DFT results

| Crystal | Symmetry | System | Method | Remark | Ionization potential (IP) [eV] |
|---|---|---|---|---|---|
| TlYTe2 | R-3m, No. 166 | (0001) face | r²SCAN+rVV10 | - | 3.9 |
| α-K2CO3 | - | (0001) face | r²SCAN | - | 3.2 |
| pyrite-type OsS2 | - | (100) face | r²SCAN+rVV10 | - | 5.1 |
| elpasolite-type (NH4)2NaAlF6 | - | (111) face | r²SCAN | - | 6.7 |
| wulfenite (PbMoO4) | I41/a | (101) surface | r²SCAN | - | 6.2 |
| weberite-type Dy3TaO7 | C2221, No. 20 | (011) face | r²SCAN | 4f levels left out | 6.4 |
| In2Ru2O7 | Fd-3m | (110) surface | r²SCAN | - | 4.9 |
| CaCu2S2 | P-3m1, No. 164 | (10-11) face | r²SCAN | - | 3.9 |
| NbMo2O6 | P42/mnm, No. 136 | (110) face | r²SCAN | - | 5.2 |
| Cd5Te4S | R3m | (11-20) surface | r²SCAN | - | 5.6 |
| Ca2MnF6 | P42/mnm, No. 136 | (110) face | r²SCAN+U | - | 5.9 |
| HgZn2Se3 | Imm2, No. 44 | (100) face | r²SCAN | - | 5.8 |